Formula  Symmetry  System  Theory  Mean density of states in a window of roughly ±0.4 eV centred on EF [states/eV per atom]
Ag3Al5  P3m1  substitutional zinc on the silver site (site 2 of 6), doped with 5.56% zinc  DFT (r2SCAN)  0.335